Simulation summary

Within rev-vdW-DF2, CHCHCCH adsorbed on Ru(10-15) is found to have a shortest C–Ru bond length between adsorbate and surface of 2.03 Å, a length of the longest C-H bond within the adsorbed species of 1.15 Å and a maximum C–C bond distance in the adsorbate of 1.44 Å.